DFT results

Formula, Space group, Case, Method, Remark, Result
monoclinic ordered Hg₀.₅Cd₀.₅Se, Cm, on the lattice of HgCdS2, Stillinger-Weber (force field), -, lowest optical-branch frequency at the BZ center (negative for an imaginary mode) 53.89 cm-1
hexagonal close-packed Ir, -, +2.4% biaxial strain in the (11-20) plane, PBEsol, -, lowest optical-branch frequency at the BZ center (negative for an imaginary mode) 111.8 cm-1
tetragonal Al₂CuW, P4/mmm, -, HSE06, -, calculated energy band gap 0.00 eV
cubic AlCr₃, Fm3̄m, -, PBEsol, doubtful, lowest optical-branch frequency at the BZ center (negative for an imaginary mode) 201.1 cm-1
monoclinic Ba₂Li₂SSe₄Zr, Cm, -, PET-OMat-S (machine-learned potential), -, cell volume per atom 26.5 Å3/atom
cubic MnPbPd₂, Fm3̄m, -1.2% biaxial strain in the (001) plane, LAK, -, total magnetic moment per atom 1.12 μB per atom
hexagonal Ru₃Si₂Zr, P6/mmm, -, PBEsol, -, formation enthalpy -0.58 eV per atom
rhombohedral ordered CdS₀.₄Se₀.₄Te₀.₂, R3m, -, PBEsol, without LO-TO splitting, highest phonon wavenumber at q = 0 (without LO–TO splitting) 282 cm-1
tetragonal AlPd₂Ta, P4/mmm, -1% biaxial strain in the (001) plane, PBEsol, -, lowest optical-branch frequency at the BZ center (negative for an imaginary mode) 116.2 cm-1
rhombohedral InSbSe₂, R3̄m, -, PBEsol, -, C44 41.58 GPa; ν_H 0.294; polycrystalline P-wave velocity 3.489 km/s; isotropic aggregate V_S 1.883 km/s; Debye temperature from elastic constants 211.2 K
AgCuGa2Se4, I-42m, -, BEEF-vdW, -, G_VRH 20.04 GPa; Hill Young's modulus E_H 53.08 GPa; C11 65.48 GPa; C12 41.96 GPa; C13 42.15 GPa; C33 69.89 GPa
tetragonal Ag₂BGaS₄, I4̄, -, r²SCAN, -, average electron effective mass 0.22 m0
ScPtPdIn, F-43m, -2.4% biaxial strain in the (111) plane, r2SCAN+SOC, -, cell volume per atom 17.0 Å3/atom
tetragonal AlBCu₂Se₄, I4̄, -, r²SCAN, -, lattice constant a 5.424 angstrom; c-axis lattice parameter 10.44 angstrom; mass per unit volume 5.197 g/cc; mean nearest-neighbour (NN) spacing 2.208 angstrom
trigonal Hf₂Se₄Te₂Zr, P3m1, -, rVV10, -, cell volume per atom 27.7 Å3/atom
trigonal AlIn₅P₄Sb₂, P3m1, -0.75% uniaxial strain along [1-100], SevenNet-l3i5 (machine-learned potential), -, cell volume per atom 28.4 Å3/atom
rhombohedral CGaHf₂, R3̄m, -, HISS, -, calculated energy band gap 0.00 eV
tetragonal PbSe₅Sr₄, I4/m, on the lattice of Sr4PbS5, r²SCAN, -, calculated smallest direct gap 2.489 eV
trigonal C₂CsPdRb, P3m1, -, PET-OMAD-S (machine-learned potential), without LO-TO splitting, highest phonon wavenumber at q = 0 (without LO–TO splitting) 1817 cm-1
cubic Ba₂S₆SnTi, Fm3̄m, -, PBEsol, without LO-TO splitting, highest phonon wavenumber at q = 0 (without LO–TO splitting) 412 cm-1
tetragonal CuTiW, P4/nmm, +1.2% biaxial strain in the (110) plane, PBEsol, -, average DOS within approximately ±0.2 eV of the Fermi level 0.530 states/eV per atom; unscreened plasma energy averaged over polarisation directions 4.444 eV; orientationally averaged ρλ figure of merit 11.52 10⁻¹⁶ Ω m²; strain energy E_s 4.323 meV/atom; avg. in-plane stress (+ = tension) 3.950 GPa
monoclinic FO₂Sb, Cc, -, rVV10, -, lowest optical-branch frequency at the BZ center (negative for an imaginary mode) 151.8 cm-1
Ag4Zn2Ge, Cmmm, -, r²SCAN, -, formation enthalpy 0.09 eV per atom
SrCaCl2, R-3m, -, PBEsol, -, bulk modulus K 26 GPa
monoclinic AuPS₂, Cm, -, rVV10, -, bulk modulus K 34 GPa
rhombohedral CdPb₃S₅Sn, R3m, -, r²SCAN, -, lowest optical-branch frequency at the BZ center (negative for an imaginary mode) 25.85 cm-1
tetragonal C₃Si₂, I4̄m2, -, PBEsol, -, lowest optical-branch frequency at the BZ center (negative for an imaginary mode) 222.7 cm-1; average lattice thermal conductivity at room temperature 72.54 W/mK; lattice thermal conductivity perpendicular to the c axis at room temperature 78.45 W/mK; average lattice thermal conductivity of the isotopically pure crystal at room temperature 76.92 W/mK
trigonal ordered WTiS₃.₅Se₀.₅, P3m1, "+3% biaxial strain in the (0001) plane, other dimensions held", OFR2, -, average DOS within approximately ±0.4 eV of the Fermi level 0.307 states/eV per atom
MgSiS3, R-3, -, HSE06+D3, -, lowest optical-branch frequency at the BZ center (negative for an imaginary mode) 161.7 cm-1
monoclinic BaPbS₂, Pm, -, PBEsol, -, lowest optical-branch frequency at the BZ center (negative for an imaginary mode) 49.08 cm-1
monoclinic CuH₂K, C2/m, +3% uniaxial strain along [001], r²SCAN, -, "lowest optical-branch frequency at the BZ center (negative for an imaginary mode) 62.88 cm-1; relative permittivity ε_r (electronic contribution, averaged over directions) 4.062; direction-averaged n(0) 2.016"
rhombohedral Cd₃HgSe₇Zn₃, R3m, -, LDA, -, cell volume per atom 25.1 Å3/atom